Calculated properties

InAl4Sb5 (I-4), (100) surface, 14.8 Å film by HSE => calculated minimum direct band gap 0.678 eV
(010) orthorhombic ordered Cs0.5K0.5C surface (Pnma, #62), thickness t = 8.8 Å by HSE => calculated minimum direct band gap 3.338 eV
(11-20) hexagonal CsScS2 surface (P6_3/mmc, #194), thickness t = 9.6 Å by HSE => calculated minimum direct band gap 2.787 eV
AuGaSe2 (P42/m), (101) surface, 17.6 Å film by LDA => calculated minimum direct band gap 1.936 eV
monoclinic Hf3SnSe8 (P2/m, #10), nanosheet, 1-layer-thick film by HISS => calculated minimum direct band gap 1.390 eV
monoclinic BiRhBr6 (C2, #5), nanosheet, 1-layer-thick film by HSE06+D3 => calculated minimum direct band gap 2.854 eV
rhombohedral MgAl2Se4 (R-3m, #166), nanosheet, 2-layer-thick film by HSE03+SOC => calculated minimum direct band gap 1.890 eV, mh* (harmonic average over directions) 0.493 mₑ
orthorhombic Rb2LiAs (Cmcm, #63) by GGA-PBEsol => calculated minimum direct band gap 0.725 eV